Task: estimate the GW (G₀W₀@r2SCAN) result for beta-zirconium oxyphosphate.
Answer: calculated smallest direct gap 7.31 eV, quasiparticle residue at the top of the valence band 0.78, quasi-particle pole strength at the conduction band bottom 0.82, bandgap calculated with spin–orbit coupling (SOC) 7.12 eV and calculated direct band gap with SOC 7.31 eV

Task: estimate the r2SCAN meta-GGA result for BGaO$_{4}$Sr (#55).
Answer: B–O nearest-neighbor distance 1.36 Å, Ga–O nearest-neighbor distance 1.81 Å and Sr–O nearest-neighbor distance 2.47 Å

Task: estimate the r2SCAN+rVV10 result for CsKSn2Bi2 (P3m1).
Answer: n(Sn 5p) per atom summed over filled states 2.6, normalized first moment of the occupied Sn 5p projected density of states about the VBM -2.26 eV, n(Bi 6s) per atom summed over filled states 1.7, normalized first moment of the occupied Bi 6s projected density of states about the VBM -11.04 eV, n(Bi 6p) per atom summed over filled states 3.6 and normalized first moment of the occupied Bi 6p projected density of states about the VBM -2.45 eV

Q: What does r2SCAN+rVV10 give for C$_{11}$H$_{6}$ClN$_{4}$O$_{3}$Re (#2)?
A: The average QTAIM atomic volume of Re is 13.8 Å^3, the average QTAIM atomic volume of C is 9.5 Å^3, the average QTAIM atomic volume of O is 19.0 Å^3, the average QTAIM atomic volume of N is 13.9 Å^3, the average QTAIM atomic volume of H is 5.7 Å^3 and the average QTAIM atomic volume of Cl is 33.3 Å^3.

Task: estimate the r2SCAN meta-GGA result for K$_{4}$O$_{9}$Si$_{3}$Sr (#40).
Answer: density 3.01 g/cm^3

Q: What does HSE06 hybrid DFT give for Ba$_{7}$Nb$_{3}$O$_{15}$ (#1)?
A: The calculated smallest direct gap is 2.30 eV.

Task: estimate the r2SCAN meta-GGA result for Hf2Ir6B (Fm-3m).
Answer: imaginary dielectric function ε$_{2}$ (interband only) at 0.5 eV 18, imaginary dielectric function ε$_{2}$ (interband only) at 0.75 eV 21, imaginary dielectric function ε$_{2}$ (interband only) at 1 eV 21, imaginary dielectric function ε$_{2}$ (interband only) at 1.25 eV 22, imaginary dielectric function ε$_{2}$ (interband only) at 1.5 eV 18 and imaginary dielectric function ε$_{2}$ (interband only) at 2 eV 18

Q: What does r2SCAN+rVV10 give for C$_{14}$H$_{24}$LiP (#2)?
A: The formation energy from the elements is -0.1 eV per atom.

Task: estimate the r2SCAN meta-GGA result for Rb2CaZn3F12 (R-3m).
Answer: calculated band-gap energy 0.0 eV

Task: estimate the r2SCAN+U+rVV10 shifted to the HSE06 gap result for Cl$_{8}$KSn$_{2}$V (#2).
Answer: zero-frequency electronic refractive index 1.95, ε$_{∞}$ 3.81, n(589 nm) 2.02, static electronic birefringence 0.080, birefringence at 589 nm 0.103 and energy at which direct absorption first reaches 1 per micrometre 2.95 eV

Q: What does r2SCAN+rVV10 give for Ca(OH)Cl·4H$_{2}$O (#2)?
A: The density of states effective mass of holes is 10 m0, the effective density of states in the valence band at 300 K is 8.3e+20 per cm³ and the energy separation between the two highest valence bands is 0.05 eV.

Q: What does r2SCAN meta-GGA give for AlC$_{2}$InTa$_{4}$ (#187)?
A: The Ta-5d N(E$_{F}$) per eV per Ta atom is 0.66, the In-5s N(E$_{F}$) per eV per In atom is 0.003, the In-5p N(E$_{F}$) per eV per In atom is 0.084, the Al-3p N(E$_{F}$) per eV per Al atom is 0.10 and the C-2p N(E$_{F}$) per eV per C atom is 0.064.